DFT results

ZB GaAs, W interstitial, charge +3, spin 3/2, about Td symmetry, nucleus: As with 4 Ga at 2.51 to 2.53 Å and 1 W at 2.81 Å, 2.81 Å from the atom with the most spin, mean of 6 alike by DD-PBE0 on HSE06 geometries (remark: the isotropic part lacks core polarization) → isotropic hyperfine coupling to arsenic-75 1.05 MHz, ⁷⁵As anisotropic hyperfine constant b (A∥ = a + 2b) 11.9 MHz
wurtzite GaN (P63mc), As on N's site next to Fe on Ga's site, charge +1, spin 2, about C3v symmetry, nucleus: As with 1 Fe at 2.30 Å and 3 Ga at 2.32 Å, part of the defect, 2.3 Å from the atom with the most spin by HSE06 (remark: may be spin-contaminated; the isotropic part lacks core polarization; in a test radical the isotropic part was over 25% off the all-electron value) → isotropic hyperfine coupling to arsenic-75 21.3 MHz, ⁷⁵As anisotropic hyperfine constant b (A∥ = a + 2b) -27.2 MHz